DFT results

Compound, Symmetry, System, Theory, Remark, Result
Na2CdPb, "F-43m, cubic", -, GGA-PBE, -, density of states within about 0.4 eV of the Fermi energy 0.200 states/eV per atom
TiC, "R-3m, rhombohedral", "Va_C^{0}, biaxial ε_∥ = +3% on (111), 32 atoms/cell", r²SCAN, -, density of states within about 0.4 eV of the Fermi energy 0.216 states/eV per atom
SrPtSb, "P-6m2, hexagonal", -, r²SCAN, -, density of states within about 0.4 eV of the Fermi energy 0.461 states/eV per atom; highest Gamma-point phonon wavenumber of the calculated cell 196.6 cm^-1
1T-IrTe2, -, "I_Te, 1 out of 18", PBE+D3(BJ), doubtful, density of states within about 0.4 eV of the Fermi energy 0.484 states/eV per atom
WTiSe2Te2, "P-6m2, hexagonal", "P_Se, 25% P-doped", optB88-vdW, -, density of states within about 0.4 eV of the Fermi energy 0.566 states/eV per atom
MoCu2Rh, "P-6m2, hexagonal", "Mn_Mo, 25% Mn-doped", DFT-LDA, -, density of states within about 0.4 eV of the Fermi energy 0.870 states/eV per atom
MoW2VS8, "Pmm2, orthorhombic", -, GGA-PBE, -, density of states within about 0.4 eV of the Fermi energy 0.231 states/eV per atom
AuCd, R-3m, "neutral Cd-on-Au antisite, 32-atom cell", WC, -, density of states within about 0.4 eV of the Fermi energy 0.278 states/eV per atom
CrFeB4, "P-6m2, hexagonal", "Mn_Fe, 1 out of 4", GGA-PBEsol, -, density of states within about 0.4 eV of the Fermi energy 0.459 states/eV per atom; spin polarization near the Fermi level -0.30 %; total spin magnetic moment of the cell 0.266 μ_B; largest atomic spin magnetic moment 0.064 μ_B
HfPtSe3Te, "Pm, monoclinic", -, DFT-LDA, -, density of states within about 0.4 eV of the Fermi energy 0.243 states/eV per atom
ZrTiSi2, "P2_1/m, monoclinic", "Va_Si^{0} (next to 2 Si, 3 Ti and 4 Zr), 32-atom host supercell", DFT-LDA, -, density of states within about 0.4 eV of the Fermi energy 0.508 states/eV per atom
CoAl3, Pm-3m, "Pb substituting for Al, 1 in 24", GGA-PBEsol, -, density of states within about 0.4 eV of the Fermi energy 0.462 states/eV per atom
Ni3Cu3Sn2, "Pm, monoclinic", "Cd_Sn (site 2 of 2), 25% Cd-doped", GGA-PBEsol, -, density of states within about 0.4 eV of the Fermi energy 0.545 states/eV per atom
NbSSe, -, "Bi_Nb in a sheet, 8.33% Bi-doped", GFN1-xTB (tight binding), -, density of states within about 0.4 eV of the Fermi energy 0.890 states/eV per atom
Mg2Al5, "I4/mmm, tetragonal", -, r²SCAN, -, density of states within about 0.4 eV of the Fermi energy 0.348 states/eV per atom
VMoCo2Ni2, C2, -, GGA-PBE, -, density of states within about 0.4 eV of the Fermi energy 1.180 states/eV per atom